Calculated properties

formula & space group & case & theory & result \\
\hline
Nb3Co8Pt & P3m1 & pressurized to 9 GPa & PET-OMat-S (machine-learned potential) & average volume per atom 12 Å^3/atom \\
η2-AlCu & C2/m & (001)-plane biaxial strain: +1.5% & DFT (PBEsol) & DOS near EF (about ±0.2 eV) 0.210 states/eV per atom; strain energy per atom 4.143 meV atom⁻¹; mean in-plane stress σ∥ (positive = tensile) 3.393 GPa \\
In3Sb2As & I4/mmm & - & DFT (r2SCAN) & calculated density 6.907 g/cm³; average nearest-neighbor distance 2.901 Å; unit-cell edge length a 4.222 Å; c 17.88 Å; mean bond length between the Sb site and its 6 nearest neighbours 3.016 Å \\
Mg3S2Te & Immm & - & DFT (PBEsol) & average volume per atom 20 Å^3/atom \\